## m-hafnium oxide, pair made of tin replacing hafnium and titanium replacing hafnium (SnHf–TiHf), charge -1, spin 1/2, about C1 symmetry, nucleus: Ti with 7 O at 2.02 to 2.28 Å, part of the defect and with the most spin
HSE results
remark: not checked against measurements
⁴⁷Ti QCC: -66.4 MHz
EFG asymmetry parameter η: 0.53

## OsAl (space group Pm-3m)
RPBE on rescaled r2SCAN geometries results
bulk N(E<sub>F</sub>): 0.683 states/(eV atom)

## diffusion of the pair of substitutional S and a vacancy on Ni sites along the (111) twin boundary in MnP-type NiSi
r²SCAN results
remark: not checked against measurements
segregation energy relative to the same defect in bulk NiSi (negative = favourable): -1.22 eV

## aqueous-phase attack of the H<sub>2</sub>PO<sub>4</sub>⁻ ion that cleaves the Si–N bond of Si(NH<sub>2</sub>)<sub>2</sub>F-NHSiH<sub>3</sub> (a cluster representing silicon nitride), 3 additional explicit water molecules, 1 M etchant, associative mechanism
ωB97M-V/SMD//B3LYP-D4 results
remark: this method missed its lab check; probably overstates the barrier, as another protonated group would leave first; rough, as its top isn't a saddle; B3LYP-D4 and ωB97M-V disagree, so the saddle may be misplaced; ωB97M-V's Si-N barriers are far below those from measured etch rates
Gibbs free energy of activation ΔG‡ at 25 °C for the greatest climb from the reactants or any previously reached minimum (whether or not on the path): 65.4 kJ mol⁻¹
base-10 logarithm of the per-bond Eyring rate in s⁻¹ at 25 °C and an etchant concentration of 1 mol L⁻¹: 1.3

## As<sub>2</sub>Se<sub>3</sub> (amorphous), reaction As-Se + NH3 → As-NH2 + H-Se of one molecule with one As-Se bond, at the TS for cleavage of one typical As–Se bond (length 2.5 Å, As–Se–As angle 88°, As center bound to 3 Se, departing Se to 2 As)
r2SCAN+rVV10 results
remark: a learned potential made the glass; the attacked bond doesn't fully break
Bader charge on the attacked As atom: 0.93 e
q<sub>Bader</sub>(leaving Se): -0.34 e
net Bader charge on the reacting molecule's N: -1.28 e
Bader charge of the transferred hydrogen: 0.19 e

## IrSi (space group Pnma), Cu migration by the interstitial mechanism, axes b < a < c
r²SCAN results
Bader charge on Cu in the most stable configuration: -0.25 e
local magnetic moment on Cu in the most stable configuration: 0 μ_B
defect relaxation volume in the ground state: 11.5 Å³
shortest Cu-Si distance in the lowest-energy state: 2.20 Å
shortest Cu-Ir distance in the lowest-energy state: 2.52 Å

## inward diffusion of H at the stepped Ir(211) surface, the most weakly bound atom of an adsorbed layer of 15.1 H atoms/nm² (11 per cell), with the others left on the surface, from its most stable site up to 2.15 Å deep to that 2.15 to 4.3 Å deep
r2SCAN+rVV10 on rescaled rev-vdW-DF2 geometries results
remark: not checked against measurements; not the effective barrier, as the route passes a lower minimum that would trap the atom
energy of the saddle point relative to the starting site, without zero-point energy: 0.37 eV

## gaseous La(NH2)(NMe2)2, name: amidobis(dimethylamido)lanthanum
ωB97M-V//ωB97X-D3(BJ) results
lanthanum 6s content of the orbital containing the added electron in the relaxed negative ion: 44 %
lanthanum 5d content of the orbital containing the added electron in the relaxed negative ion: 17 %
fraction of the relaxed anion's excess-electron orbital outside the occupied free-atom shells: 36 %
excess-electron orbital RMS radius (optimised anion): 3.5 Å